First-principles data

With DFT-HSE06, we obtain for the (110) surface of MnRuIrGe in F$\bar{4}$3m, cubic (8.5 Å thick layer) (remark: doubtful: it includes the strain energy of another functional's geometry) a γ$_{surf}$ of 1.98 J m⁻². Calculations on Al substituting for Ni in Mg$_3$Ni$_4$P$_4$ in C2/m, monoclinic (1 of 12 replaced) with DFT (LDA) yield a density of states within about 0.4 eV of the Fermi energy of 0.387 states/eV per atom. With DFT-HSE06, we obtain for a neutral Ru-on-Bi antisite in Sc$_6$RuBi$_2$ in P$\bar{6}$2m, hexagonal (27-atom supercell, referenced to the pure elements) (remark: doubtful: it includes the strain energy of another functional's geometry) a formation energy E$_f$ of 1.04 eV. With r2SCAN+D3(BJ), we obtain for a neutral vacant Mo site (next to 6 Te) in WMo$_3$S$_4$Se$_2$Te$_2$ in P3m1, trigonal (36-atom supercell, referenced to the pure elements) a formation energy E$_f$ of 2.59 eV. Calculations on Nb$_2$W$_5$C$_2$N$_5$ in P$\bar{6}$m2, hexagonal with SCAN (remark: doubtful: it includes the strain energy of another functional's geometry) yield a ΔH$_f$ of -0.52 eV per atom. Calculations on Zr$_2$VMnGe$_2$ in P$\bar{4}$m2, tetragonal with DFT (LDA) (remark: doubtful: it includes the strain energy of another functional's geometry) yield a ΔH$_f$ of -0.65 eV per atom. Calculations on the (11-20) surface of Ag3Cu2Al2 in R3m (5.6 Å film) with DFT-r2SCAN yield an average nearest-neighbor distance of 2.534 angstrom, a slab thickness between the outermost nuclei of 4.220 angstrom and a shortest interatomic distance of 2.407 angstrom. With HSEsol, we obtain for the (010) surface of ScBiSe3 in P21/m (5.9 Å film) an E$_{vac}$ − E$_{VBM}$ of 5.47 eV.